Within ωB97M-V//r2SCAN+rVV10, bis(ethylcyclopentadienyl)ruthenium adsorbed on a full inhibitor layer of butylphosphonic acid (bound by BuPO3H2 + OH* → PC4H10O3* + H2O; 0.7 per nm²) on methylated a-SiO₂ (SiOCH model) with 2.8 Si-CH₃ and 1.4 OH per nm² (1.45 nm² periodic slab model) (remark: not checked against measurements; one patch of a glass that a learned potential made; the slab may have a lower form) is found to have a non-dissociative adsorption energy (negative if bound) of -0.97 eV.